Simulation summary

An As-on-Hf substitution (AsHf) in baddeleyite-type HfO2 (total magnetic moment 0 μB for q = +1 and 1 μB for q = 0) was studied in HSE06 (remark: one charge is never the lowest (negative U)), where its (+1/0) defect level above the top of the valence band equals 2.82 eV and its (+1/0) defect level below the bottom of the conduction band equals 2.90 eV.
V_O near the a-Al2O3/a-In3GaZn2O8 interface (at a depth of 3.9 Å in amorphous In3GaZn2O8 from interface 1, with 1 Ga, 2 In and 1 Zn nearest neighbors) was studied in r2SCAN (remark: one site in one model; one charge is only metastable; the glass itself may hold the carrier; the defect moves or rebonds away from this site; not converged with the cell's size; a lower structure may be missing; the same calculation in HSE06 missed its lab check), where its +2/0 trap level above the valence band edge of amorphous In3GaZn2O8 equals 2.05 eV.
V_O with added S near the a-SiO2/a-InGaZnO4 interface (model 2) (distance from interface 2 into the amorphous InGaZnO4: 0.5 Å) was studied in r2SCAN (remark: one site in one model; not checked against measurements), where its energy gain on capture of a free S atom (positive if bound) without change of the charge state 0 equals 4.70 eV.
Within r2SCAN, As on Ga's site in ZnInGaO4 [R3m] (ordered model, charge +2) is found to have an As–O distance to the 3 nearest O neighbors of 1.77 Å, an As–O bond-stretching force constant (3 nearest O neighbours) of 15.6 eV/Å², an As–O distance (4th nearest O atom) of 1.83 Å, an As–O stretching force constant for the 4th nearest O atom of 8.6 eV/Å², an As–O distance (5th nearest O atom) of 1.85 Å and an As–O stretching force constant for the 5th nearest O atom of 7.5 eV/Å².
an Al atom dissolved interstitially in amorphous Ti42Si8N50 (relaxed from the largest voids, site-averaged) was studied in RPBE on r²SCAN geometries (remark: the same calculation in r2SCAN missed its lab check; a learned potential made the glass; single hops understate the barrier to diffusion), where its min E_m (single hop) equals 1.30 eV and its E_sol(TS) of the lowest-barrier hop, ref. bulk Al equals 1.23 eV.
the reaction Ir(CH2CHCH)* → Ir* + CH2CHCH* on Ir(211) was studied in optB88-vdW//rev-vdW-DF2 (remark: the same calculation in rev-vdW-DF2 missed its lab check), where its forward barrier E_a,fwd, referenced to the adsorbed reactant equals 0.74 eV.
YNiGe [Pnma] (r2SCAN structure, axes b < a < c) was studied in r²SCAN + spin-orbit coupling + Boltzmann transport with a constant mean free path (remark: the same calculation in r2SCAN missed its lab check), where its apparent carrier concentration from the magnitude of the mean Hall coefficient at 295 K equals 2.53 ×10²² cm⁻³ and its Hall mobility per nm of mean free path at 295 K equals 1.52 cm²/Vs.
an Au atom occupying an Ta site in amorphous Cu50Ta50 (site average) was studied in r2SCAN (remark: not checked against measurements; a learned potential made the glass; only 2 sites gave a value), where its E_f of the substitutional defect relative to bulk Au and bulk Ta equals 0.07 eV.